crystal; symmetry; functional; volume [Å^3/atom]
GaO4Ta; Cmmm; DFT-LDA; 10.7